First-principles data

BaZnOSe (space group Cmcm, no. 63); DFT (r2SCAN); net spin moment 0.00 Bohr magnetons per atom
Y11PtF36 (space group P1, no. 1); DFT (r2SCAN); net spin moment 0.00 Bohr magnetons per atom
Ti3NbIr2 (space group P4/mmm, no. 123); DFT (r2SCAN); net spin moment 0.00 Bohr magnetons per atom
SrCa7V8O16 (space group C2); DFT (r2SCAN); net spin moment 0.00 Bohr magnetons per atom
CdBeSe2 (space group I-42d, no. 122); r2SCAN+rVV10; net spin moment 0.00 Bohr magnetons per atom
Pb16RhTi15O48 (space group I4mm, no. 107); DFT (r2SCAN) (remark: the magnetic order is undecided); net spin moment 0.01 Bohr magnetons per atom
Ag16In8B8OS31 (space group P1); hybrid DFT (HSE06); net spin moment 0.00 Bohr magnetons per atom
La6In2O (space group Fm-3m); DFT (r2SCAN); net spin moment 0.00 Bohr magnetons per atom
NbSiO4 (space group I41/amd, no. 141); DFT (r2SCAN); net spin moment 0.00 Bohr magnetons per atom
Sr2AgZn7 (space group P-4m2, no. 115); DFT (r2SCAN); net spin moment 0.00 Bohr magnetons per atom
GaMoN2 (space group P63mc, no. 186); DFT (r2SCAN); net spin moment 0.00 Bohr magnetons per atom
Y3MnCo8 (space group R3m, no. 160); DFT (r2SCAN); net spin moment 1.19 Bohr magnetons per atom
BaAg4 (space group C2/m); DFT (r2SCAN); net spin moment 0.00 Bohr magnetons per atom
scandium digermanide (ScGe2) (space group Cmcm, no. 63); DFT-PBEsol; net spin moment 0.00 Bohr magnetons per atom
Y2RhGa (space group P21/m, no. 11); r2SCAN+rVV10; net spin moment 0.00 Bohr magnetons per atom
PdSnSe (space group P213, no. 198); DFT (r2SCAN); net spin moment 0.00 Bohr magnetons per atom